DFT results

When Y₂Pt₃ZnAl₄ intermetallic (No. 115) is calculated with r²SCAN, the worst-axis ρ0λ is 30.3 ×10⁻¹⁶ Ω m².